DFT results

Formula & Space group & Case & Functional & Remark & Result \\
\hline
monoclinic HfO2 & P21/c & N on O's site, on the O site with 3 Hf neighbours at a mean 2.08 Å, net spin 0 μB at charge +3 and 1 μB at charge +2, in a metastable form at charge +3 & DD-r2SCAN & one charge is never the lowest (negative U); a lower electronic state was found; the host also self-traps holes; such barriers missed their lab check, and real ones can be far lower & classical barrier to hole trapping by the defect in charge state +2, from configuration-coordinate curves 0.08 eV; Marcus barrier for hole capture in charge state +2 0.09 eV \\
the first intermediate in the aqueous cleavage of the Si-Ge bond of Si(GeH3)(OH)2-GeH3 (a cluster model of SiGe) by F⁻ with NH4⁺ & - & 3 further explicit waters, etchant at 1 mol/L, its parts already together, associative path; at this point: adduct & B3LYP-D4/C-PCM & - & d(Si–Ge) for the bond to the leaving group 2.479 Å; Si–F bond distance (new bond) 1.811 Å; angle of the new bond relative to the bond to the leaving group 175 ° \\
an isolated pair of neutral F and Ga atoms & - & lowest electronic state found, head-on collision, by centre-of-mass energy & scalar-relativistic LDA & not checked against measurements & distance of closest approach r$_{0}$ at E = 1000 eV 0.4072 Å; distance of closest approach r$_{0}$ at E = 3000 eV 0.2648 Å \\
orthorhombic TiSi$_{2}$ (titanium disilicide) & Fddd & 0.2 at% Si above stoichiometry, a = short axis, b = intermediate axis, c = long axis & r2SCAN + transition-state theory with r2SCAN vibrations & this method missed its lab check on diffusion in compounds; leaves out a mechanism that could be faster; a lower path may exist & E$_{a}$ of the net-transport (non-tracer) diffusivity of Ti along a at 300 °C 4.30 eV; log₁₀(D$_{a}$ / cm² s⁻¹) for net Ti transport at 100 °C (non-tracer) -60.5; log₁₀(D$_{a}$ / cm² s⁻¹) for net Ti transport at 300 °C (non-tracer) -40.3; log₁₀(D$_{a}$ / cm² s⁻¹) for net Ti transport at 400 °C (non-tracer) -34.7; Arrhenius prefactor of the a-axis net-transport (non-tracer) diffusivity of Ti 0.003 cm²/s; activation volume ΔV* of the net-transport diffusion coefficient of Ti along a (not the tracer coefficient) 1.31 atomic volumes \\
VN & P-6m2 & neutral V vacancy, removed V referred to the pure element & r2SCAN+rVV10 on rescaled r2SCAN geometries & not checked against measurements & energy of formation 4.80 eV \\
substitutional nitrogen impurity (N_O) in low-density (4.75 g cm⁻³) amorphous InGaZnO$_{4}$ & - & first shell of the O site before the defect is introduced: Ga at 1.83 Å, Zn at 2.00 Å, In at 2.06 Å & HSE06 & a learned potential made the glass; not checked against measurements, and a related check on crystals missed; one site in one model & ε(+1/-1) − E$_{v}$ 1.73 eV \\
NH$_{3}$ adsorbate on a clean GaP(110) substrate & - & associative (non-dissociative) adsorption at 0.80 nm⁻² & RPBE-D3//r2SCAN+rVV10 & the same calculation in r2SCAN+rVV10 missed its lab check & E$_{slab}$+ads − E$_{slab}$ − E$_{ads}$,free -1.20 eV \\
aqueous cleavage of the Si-O bond of Si(CH3)2(OSi(CH3)3)-OSi(CH3)3 by acid hydrolysis with H3O⁺ & - & microsolvated by 3 additional H2O, c(etchant) = 1 mol/L, direct path without an adduct & ωB97M-V/SMD//B3LYP-D4 & this method missed its lab check; the vibrations don't confirm a saddle; probably too high, as the hydronium must stay beside the bond & electronic part (gas phase) of the Gibbs activation barrier at 25 °C -32.4 kJ mol⁻¹; continuum solvation contribution to the Gibbs energy of activation at 25 °C 53.7 kJ mol⁻¹; ΔZPE term of the free-energy barrier ΔG‡ at 25 °C 8.8 kJ mol⁻¹; ΔH‡_thermal (25 °C, excl. ZPE) -1.6 kJ mol⁻¹; −TΔS contribution to ΔG‡ at 25 °C 59.1 kJ mol⁻¹ \\
the reaction Ru(CH3)Cl3* + H* → RuCl3* + CH4* on Ru(0001) & - & - & rev-vdW-DF2 & this method puts whole depositions too far uphill & ΔE of reaction with adsorbates at infinite separation 0.57 eV \\
reaction Co(CH2CHCH2)(CO)3* → Co(CH2CHCH2)(CO)2* + CO* on Co/Si-terminated CoSi(100) precovered with 3.8 CO per nm² & - & supercell area of 1.56 nm² & r2SCAN+rVV10//rev-vdW-DF2 & this method puts whole depositions too far uphill; the energy of spin polarization is rev-vdW-DF2's; an adsorbed state may be short-lived; the slab's lower magnetic state isn't used & ΔE of reaction with adsorbates at infinite separation -1.89 eV \\
beta-silicon nitride & P6$_{3}$/m & C-for-N substitution, 2c site, 3-fold coordinated by silicon, average site–Si distance 1.73 Å & DD-RSH-CAM & this method missed its lab check on levels & luminescence band width at room temperature for capture of an electron by the defect with charge 0 0.73 eV \\
substoichiometric polar Pca2_1 ZrO$_{2}$ with uncompensated oxygen vacancies occupying 4.69% of the O sublattice & - & fully relaxed Zr$_{32}$O$_{61}$ supercell & r2SCAN+rVV10 & not checked against measurements & arithmetic mean of the Voigt and Reuss bulk moduli 196 GPa; Hill shear modulus, G$_{H}$ 104 GPa \\
hydrogenated amorphous silicon nitride (SiN:H) with 20% H (modelled as Si44N62H26) & - & reaction Si-H + H2O → Si-OH + H2 of one molecule with one Si-H bond, at one 1.48 Å bond picked for a low transition state, with the attacked Si bonded to 1 H and 3 N, and the leaving H to 1 Si & r2SCAN+rVV10 & not checked against measurements; the glass is a bond-switching model & insertion energy of the intact molecule from the gas phase to a site beside the bond in the empty glass -0.80 eV \\
isolated neutral Zn–Pb diatomic system & - & lowest state found, referenced to the free atoms & scalar-relativistic CCSD(T) & not checked against measurements; lacks spin-orbit coupling, which matters here & interatomic potential at 1.1 Å 131.9 eV; interatomic potential at 1.2 Å 83.45 eV; interatomic potential at 1.3 Å 53.31 eV; interatomic potential at 1.4 Å 34.31 eV; interatomic potential at 1.5 Å 22.16 eV; interatomic potential at 1.6 Å 14.29 eV \\
amorphous Ga-Zn mixed oxide with a molar Ga-to-Zn ratio of 5:1 & - & interstitial H (charge 0; with a neutral H atom or a hole on O) & HSE06 on r2SCAN geometries & not checked against measurements; a learned potential made the glass; such forms are almost never the stable ones & rms width of the whole ESR spectrum from In, Ga and H hyperfine splittings (mean of 5 sites) 21.2 mT; lowest root-mean-square width of the overall ESR hyperfine envelope from In, Ga and H nuclei among 5 sites 20.3 mT; maximum standard deviation of the full EPR spectrum due to In, Ga and H hyperfine coupling among 5 sites 21.9 mT; 1σ spread over 5 sites in the rms width of the full EPR spectrum due to In, Ga and H hyperfine splittings 0.6 mT \\
electron-attachment-induced fragmentation of vapor-phase CH$_{2}$FBr into CH$_{2}$F⁻ and neutral Br & - & - & ωB97M-V//ωB97X-D3(BJ) & not checked against measurements & thermodynamic energy threshold E$_{thr}$ at 0 K 2.66 eV \\
the reaction 2 Ni(tmeda)Cl2(g) + 4 SiHCl3(g) → Ni2Si(s) + 2 tmeda(g) + 3 SiCl4(g) + 4 HCl(g) & - & tmeda: tetramethylethylenediamine & r2SCAN+rVV10//rev-vdW-DF2 & this method missed its lab check, putting depositions too far uphill & reaction energy without zero-point or thermal corrections 1.21 eV; free energy change of the reaction at 200 °C, 1 bar of each gas -1.08 eV; free energy change of the reaction at 300 °C, 1 bar of each gas -1.49 eV; free energy change of the reaction at 400 °C, 1 bar of each gas -1.91 eV \\
gas-phase formation of RhI(CO)$_{2}$ and SiH$_{2}$ClI from RhCl(CO)$_{2}$ and SiH$_{2}$I$_{2}$ via ligand exchange & - & - & transition-state theory with Eckart tunneling on r2SCAN-D4//ωB97X-D3(BJ) & not checked against measurements; overstated, as the saddle lies below the reactants & log10 of the bimolecular rate constant in cm³/(molecule·s) at 100 °C (high-pressure limit) -9.7; log10 of the bimolecular rate constant in cm³/(molecule·s) at 200 °C (high-pressure limit) -10.1; log10 of the bimolecular rate constant in cm³/(molecule·s) at 300 °C (high-pressure limit) -11.0; log10 of the bimolecular rate constant in cm³/(molecule·s) at 400 °C (high-pressure limit) -11.7 \\
amorphous In-Ga mixed oxide with a molar In-to-Ga ratio of 3:1 & - & O atom (bonded to 2 In and 1 Ga; 3.73 Å from the defect) at interstitial H (charge -1; as a hydroxyl; nearest metals In at 2.6 Å, Ga at 2.8 Å, Ga at 2.8 Å, In at 2.9 Å and Ga at 3.0 Å) & HSE06 on r2SCAN geometries & such values missed their lab check; a learned potential made the glass; it may ionize in a larger cell; metals trap two of the electrons, and in HSE06 such forms are almost never as stable as charge +1 & NQCC C_Q for ¹⁷O 5.93 MHz \\
otherwise clean Ge(001) surface in its 2×1 reconstruction under +1.5% in-plane strain & - & reaction SiH2* → SiH* + H* (decomposition of an adsorbed fragment; the group's H moves to a surface Ge atom that is two bonds from its site) bridging the two atoms of one dimer (Ge and Ge), 2.64 nm² supercell & transition-state theory on rev-vdW-DF2//r2SCAN+rVV10 & r2SCAN+rVV10 missed its lab check on barriers & base-10 logarithm of the barrier-crossing rate constant in s⁻¹ at 300 °C 3.3; base-10 logarithm of the barrier-crossing rate constant in s⁻¹ at 400 °C 4.8; base-10 logarithm of the barrier-crossing rate constant in s⁻¹ at 500 °C 5.8 \\
an O vacancy near the interface of orthorhombic Hf0.5Zr0.5O2(100) on amorphous SiO2 & - & 5.7 Å into the orthorhombic Hf0.5Zr0.5O2 from interface 2, at a site bonded to 2 Hf + 1 Zr & HSE06 & one site in one model; this method missed its lab check & one third of the trace of the 91Zr hyperfine tensor A, atom with the most spin, charge state -1 26.8 MHz \\
am-Ga$_{2}$O$_{3}$ & - & Ga atom (neighbours O at 1.85, 1.86, 1.89 and 1.89 Å; nearest metal Ga at 2.95 Å; 2.96 Å from the defect) at interstitial H (charge 0; as H on metal; nearest metals Ga at 1.8 Å, Ga at 1.9 Å, Ga at 2.4 Å, Ga at 2.9 Å and Ga at 3.0 Å) & r2SCAN & a learned potential made the glass; the structure isn't a minimum in HSE06; this method's Ga and In couplings were 30 to 70% too small in two measured radicals; the isotropic part lacks core polarization; this form is never the stable one in HSE06 & isotropic hyperfine coupling a$_{iso}$ of gallium-69 38.6 MHz; gallium-69 principal hyperfine value of least magnitude 34.4 MHz; principal ⁶⁹Ga hyperfine coupling constant of intermediate magnitude 34.6 MHz; ⁶⁹Ga hyperfine coupling A$_{zz}$ (largest-magnitude principal value) 46.7 MHz \\
the reaction CH3CHCH* → CH3CCH* + H* on Al/Ni-terminated NiAl(110) & - & - & RPBE//rev-vdW-DF2 & not checked against measurements & ΔE of reaction with adsorbates at infinite separation -0.21 eV \\
dissociation of adsorbed NH$_{3}$ into adsorbed NH$_{2}$ and H on N(CH$_{3}$)$_{2}$-precovered Mo(110) (4.5 N(CH$_{3}$)$_{2}$ per nm²) & - & supercell area of 1.12 nm² & rev-vdW-DF2 & this method missed its lab check on clean surfaces' barriers; the barrier may be too high, as the path starts above the reactants' lowest state; the layer rearranges into a higher form than its reference, and a lower one may exist & coverage-induced shift of the transition-state energy from its clean-surface value, both relative to the gas phase 0.54 eV \\